| compound | symmetry | system | functional | result |
|---|---|---|---|---|
| Nb2O5 | No. 12 | - | HSE06 | lattice thermal conductivity in its best direction at 300 K by the Boltzmann equation in HSE06 4.23 W/(m K) |
| Mn2PtO6 | No. 60 | double counting: following, bands: pbesol, kelvin: 600, wavelength: 633 | PBEsol+DMFT at 600 K with no U on the anions | gap of the paramagnet in DMFT's optics 1.0 eV; reflectance at 633 nm by DMFT 34 %; absorption coefficient at 633 nm by DMFT 21.9 per μm; photon energy at which an insulator's absorption reaches 5 per μm by DMFT 1.2 eV; solar absorptance of an insulator's 200 nm film by DMFT 75 % |